DFT results

Task: estimate the DD-PBE0 result for a substitutional fluorine impurity (F_O) in amorphous In-Ga-Zn-O of composition In:Ga:Zn = 2:2:1 (mean over sites, Fermi level at the conduction band minimum, against ½F2 and ½O2) (remark: a learned potential made the glass; not checked against measurements; some sites trap no further electrons).
Answer: E_f (q = +1) -0.57 eV

Task: estimate the HISS result for interstitial O in a non-crystalline In-Ga-Zn mixed oxide (In:Ga:Zn = 5:1:6 by moles of metal) (at a site where it rests at charge 0 as a peroxide ion, with O bonded to Zn at 2.05 Å, Zn at 2.16 Å, In at 2.22 Å, and O bonded to Zn at 1.94 Å, Zn at 2.24 Å, In at 2.32 Å, Zn at 2.46 Å, Fermi level at the conduction band minimum, against ½O2) (remark: a learned potential made the glass; not checked against measurements, and a related check on crystals missed; one site in one model).
Answer: E_f (q = 0) 0.81 eV and E_f (q = -2) -1.38 eV

Task: estimate the optB88-vdW//rev-vdW-DF2 result for CH adsorbed on Co/Si-terminated CoSi(100) precovered with 12.8 Si per nm² (1.17 nm² cell) (remark: the same calculation in rev-vdW-DF2 missed its lab check on clean surfaces).
Answer: ΔE_form (ref. CH₄(g) and H₂(g)) 1.57 eV and E_ads − E_ads(clean surface), positive if weaker 0.30 eV

Q: What does RPBE//rev-vdW-DF2 give for adsorbed CF₃C(O)₂CHC(CF₃)O on Ir(211) (remark: the same calculation in rev-vdW-DF2 missed its lab check)?
A: The formation energy w.r.t. H₂O(g) + CH₄(g) + HF(g) + H₂(g) is 12.00 eV.

Q: What does HISS give for F on O's site in amorphous In-Ga oxide (In:Ga = 3:1) (at an O site originally bonded to Ga at 1.84 Å, Ga at 1.88 Å, In at 2.18 Å, Fermi level at the conduction band minimum, against ½F2 and ½O2) (remark: a learned potential made the glass; not checked against measurements; one site in one model)?
A: The E_f (q = +1) is -0.08 eV.

Q: What does rev-vdW-DF2 give for adsorbed Mo(CH₃)Cl₂ on Mo(110) (remark: this method missed its lab check; some starts fell apart, so it may be short-lived)?
A: The formation energy taking Mo(s), CH₄(g), HCl(g) and H₂(g) as the reference states is -2.36 eV.

Task: estimate the rev-vdW-DF2 result for a CH₃C(CH₃)N surface species on NiSi(010) with Ni and Si in the outermost layer (axis lengths b < a < c) (remark: this method missed its lab check).
Answer: formation energy relative to CH₄(g), NH₃(g) and H₂(g) 1.55 eV

Q: What does DD-PBE0 give for interstitial chlorine in amorphous gallium zinc oxide (Ga:Zn = 5:1) (at a site where it rests at charge -1 as a chloride ion, with Cl bonded to Ga at 2.38 Å, Ga at 2.44 Å, Zn at 2.82 Å, Fermi level at the conduction band minimum, against ½Cl2) (remark: a learned potential made the glass; not checked against measurements; one site in one model)?
A: The E_f (q = -1) is -1.91 eV.

Task: estimate the optB88-vdW//rev-vdW-DF2 result for CHCHCHCHCH(ads) on CoSi₂(111) with Si termination (remark: the same calculation in rev-vdW-DF2 missed its lab check).
Answer: ΔE_form (ref. CH₄(g) and H₂(g)) 5.37 eV

Task: estimate the optB88-vdW//rev-vdW-DF2 result for adsorbed CHCHCHCHC on the Al-terminated γ-TiAl(110) surface (remark: the same calculation in rev-vdW-DF2 missed its lab check).
Answer: ΔE_form (ref. CH₄(g) and H₂(g)) 4.73 eV

Task: estimate the DFT-HSE06 result for nitrogen substituting for oxygen in amorphous InGaZnO₄ generated with a cooling rate of 3 K/ps (at an O site originally bonded to Ga at 1.84 Å, In at 2.06 Å, In at 2.12 Å, Fermi level at the conduction band minimum, against ½N2 and ½O2) (remark: a learned potential made the glass; not checked against measurements, and a related check on crystals missed; one site in one model).
Answer: E_f (q = +1) 5.70 eV and E_f (q = -1) 3.69 eV

Task: estimate the r²SCAN+rVV10//rev-vdW-DF2 result for SiHCl2 adsorbed on Rh(211) (remark: the same calculation in rev-vdW-DF2 missed its lab check; some starts fell apart, so it may be short-lived; the slab's lower magnetic state isn't used).
Answer: formation energy relative to HCl(g), SiH₄(g) and H₂(g) -4.06 eV